Simulation summary

Sn4Sr4As3P (Cm) was studied in PBEsol (remark: doubtful: the cell and its end members may not have kept one structure), where its energy of mixing from SrSnAs and SrSnP in the Cmcm structure equals 5.455 meV/atom.